We ran ωB97M-V//ωB97X-D3(BJ) on gaseous Ta(O)H2⁺ (singlet, cation of: dihydridooxotantalum) and found that its singlet–triplet electronic energy gap (E_T − E_S) is 0.17 eV.
We ran PBE0-D3(BJ)//ωB97X-D3(BJ) on gaseous Co(PF3)2⁻ (singlet, anion of: bis(trifluorophosphine)cobalt) (remark: a ground state's spin is unsure) and found that its singlet–triplet electronic energy gap (E_T − E_S) is 0.11 eV.
When gaseous WCp(CO)2⁺ (singlet, cation of: dicarbonyl(cyclopentadienyl)tungsten) is calculated with B2GP-PLYP-D3(BJ)//ωB97X-D3(BJ) (remark: a ground state's spin is unsure; spin-contaminated), the singlet–triplet electronic energy gap (E_T − E_S) is 0.05 eV and the quintet energy relative to the singlet without ZPE or thermal corrections is 0.58 eV.
We ran r2SCAN-D4//ωB97X-D3(BJ) on gaseous Al(acac)2⁻ (singlet, anion of: bis(acetylacetonato)aluminium) (remark: a ground state's spin is unsure) and found that its singlet–triplet electronic energy gap (E_T − E_S) is 0.03 eV.